AgAu7CuSn2 (Cm); PET-OMat-S (machine-learned potential) (remark: doubtful: the cell and its end members may not have kept one structure); energy of mixing from Au8CuSn2 and Ag8CuSn2 in the C2/m structure: -11.72 meV/atom
Sn$_2$CuAuAg$_7$ (Cm); HSE06 hybrid DFT (remark: doubtful: the cell and its end members may not have kept one structure); energy of mixing from Au8CuSn2 and Ag8CuSn2 in the C2/m structure: -9.123 meV/atom